DFT results

compound & symmetry & system & method & remark & result \\
\hline
MnZr₇O₁₆ & P1 & - & r2SCAN meta-GGA & the magnetic order is undecided & magnetic moment 0.1 Bohr magnetons per atom \\
V₁₆Si₇CO₅₆ & R3̄ & start: r²SCAN & GW (G0W0@r²SCAN) & - & computed VBM–CBM gap 4.0 eV \\
AgAuS & P21/m & (100) surface, slab: large & the study of adsorption in HSE06 (starting from r²SCAN's structures) & - & ΔE_O* (HSE06) 2.79 eV; ΔE_S* (HSE06) 1.12 eV; E_ads(O) − E_ads(S) (HSE06) 1.662 eV \\
Ni₅Pd & Cmmm & - & r2SCAN meta-GGA & - & modulus of rigidity 92 GPa; Young modulus 240 GPa \\
Sc₂GeSe & I4₁/amd & - & r2SCAN meta-GGA & - & density 4.83 g cm⁻³; decomposition energy (negative if stable) -5 meV atom⁻¹; crystal binding energy relative to isolated atoms 5.05 eV atom⁻¹; D(EF) 0.14 per eV per atom \\
wurtzite-derived Mg2SbN3 & Cmc21 & - & HSE06 hybrid DFT & - & min[E_CB2(k) − E_CB1(k)] for k near the CBM (HSE06, up to 5 eV) 2.49 eV \\
Ba₂Ti₃Ta₄O₁₈ & P2₁/c & - & r2SCAN meta-GGA & - & E_form -3.3 eV atom⁻¹ \\
Ba12PtAu6 & R-3 & (0001) surface & r2SCAN meta-GGA & - & workfunction 2.3 eV \\
Ti₆Ni₂N & C2/m & - & r2SCAN meta-GGA & −4.47 eV and −3.53 eV on other faces & r2SCAN-calculated nitrogen adsorption energy ΔE_N -2.99 eV \\
PtBe₈Ge₇As₁₆ & I4̄ & (211) face & r2SCAN meta-GGA & - & surface energy σ 1.0 J/m² \\
Ni₆GeSi & P4/mmm & (112) face & r2SCAN meta-GGA & on (112), next to Ni & kinetic barrier to dissociation of surface-bound H₂O with the r2SCAN meta-GGA 0.78 eV; ΔE‡_diss from H₂O(g) (r²SCAN) 0.33 eV; r2SCAN dissociative adsorption energy of H₂O (adjacent fragments) -0.78 eV; r2SCAN transition-state energy for H₂O dissociation 0.331 eV \\
Bi₂SnSe₄ & R3̄m & - & r²SCAN+rVV10 & - & density 7.11 g cm⁻³; decomposition energy (negative if stable) 10 meV atom⁻¹; crystal binding energy relative to isolated atoms 3.21 eV atom⁻¹ \\